Calculations on CH₃C(O)CC(CH₂)O on Ir(211) with rev-vdW-DF2 yield a shortest adsorbate-to-substrate C–Ir bond distance of 2.05 Å, a shortest adsorbate-to-substrate O–Ir bond distance of 2.08 Å, a maximum C–C bond distance in the adsorbate of 1.50 Å and an intramolecular C–O bond length of the adsorbed species of 1.28 Å.